First-principles data

substrate-free HfO2 film 6 cation layers thick, cut parallel to the (010) plane of the antipolar Pbca crystal, indexed on a 10.0 × 5.2 × 5.0 Å cell, with 2 HF taken up on each face per 50 Å² cell | one-shot HSE06 on r²SCAN+rVV10 orbitals and geometries (remark: not checked against measurements; sensitive to the arrangement of H; the k-mesh can miss a band edge) | depth of the bulk conduction band minimum below the mean vacuum level of the two faces: 2.44 eV